[DFT (r2SCAN)] AgCu (space group P4/mmm), +1% uniaxial strain along [100]: DOS within ~0.2 eV of E_F = 0.273 states/eV per atom, ΔE vs. the undeformed cell = 0.477 meV atom⁻¹, uniaxial stress (tension positive) = 0.948 GPa
[HSE06+BSE] rock-salt CaO (space group Fm-3m): binding energy of the lowest zero-momentum exciton = 0.480 eV, excitation energy of the lowest-lying bright excitonic state = 5.208 eV, RI at 589 nm (incl. excitons) = 2.018; vs lab value: refractive index = 1.838 (lime, at 589 nm)
[DSH] KNaTlPO4 (space group I-4): computed direct gap E_g,dir = 6.538 eV
[BEEF-vdW] Pb2SBr2 (space group R-3m): min. optical phonon freq. at Γ (imag. as negative) = 34.86 cm^-1
[DFT (LDA)] TiPdSi2 (space group P4/mmm), -1% biaxial strain in the (001) plane: volume = 13 Å³ per atom
[AM05] HfZr2In (space group P4/mmm) (remark: doubtful): average band velocity magnitude at E_F = 3.053 10⁵ m/s
[hybrid DFT (HSE06)] ScTi2AlO6 (space group R3): maximum spin magnetic moment on a single atom = 0.868 Bohr magnetons
[hybrid DFT (HSE06)] Ge2Si3C7 (space group Amm2), at 3 GPa: computed bandgap = 0.0 eV
[DFT-PBEsol] Pt2CoPdNi4Si4 (space group Amm2), +1% biaxial strain in the (001) plane: DOS within ~0.4 eV of E_F = 0.377 states/eV per atom, ΔE vs. the undeformed cell = 2.456 meV atom⁻¹, mean biaxial stress (tension positive) = 3.157 GPa
[GW (G0W0 from r²SCAN)] C10H10F2CdN6O2 (space group P-1): computed direct gap E_g,dir = 5.537 eV
[r²SCAN+SOC] SrCaInN (space group Cmcm) (remark: doubtful: it includes the strain energy of another functional's geometry): formation energy from the elements = -0.8 eV/atom
[PBEsol+D3] chalcopyrite ZnSnP2 (space group I-42d), +3% biaxial strain in the (110) plane, other dimensions held: ΔE vs. the undeformed cell = 22.15 meV atom⁻¹, mean biaxial stress (tension positive) = 4.968 GPa
[hybrid DFT (HSE06)] Pd5AuC2 (space group C2): computed bandgap = 0.0 eV
[DFT-PBEsol] ZnCd3Te4 (space group Pm-3m): formation energy from the elements = -0.2 eV/atom
[B1WC] Ge (space group P43212): computed bandgap = 1.0 eV
[hybrid DFT (HSE06)] Li7Nb12N24 (space group P-1), on the lattice of Li7Nb12O24: DOS within ~0.4 eV of E_F = 0.158 states/eV per atom
[DFT-PBEsol] BaC2 (space group C2/c): volume = 23 Å³ per atom
[MS0] SnGeSSe (space group Pmmn): volume = 23 Å³ per atom
[HSE06+BSE] elpasolite Cs2KInF6 (space group Fm-3m): binding energy of the lowest zero-momentum exciton = 2.136 eV, excitation energy of the lowest-lying bright excitonic state = 6.159 eV, RI at 589 nm (incl. excitons) = 1.560
[DFT-PBEsol] KAgHgS2 (space group C2/m), -3% biaxial strain in the (010) plane: volume = 25 Å³ per atom
[DFT-PBEsol] Cd2HgZnSeTe3 (space group Pmm2): formation energy from the elements = -0.3 eV/atom
[SG4] Ga5Al2As5Sb2 (space group R3m), +1.5% uniaxial strain along [0001]: computed bandgap = 0.0 eV
[SevenNet-0 (machine-learned potential)] Ti2AlC MAX phase, -3% uniaxial strain along [1-100]: volume = 14 Å³ per atom
[SevenNet-0 (machine-learned potential)] YMnCuSb2 (space group I-4m2) (remark: not the ground state): formation energy from the elements = -0.3 eV/atom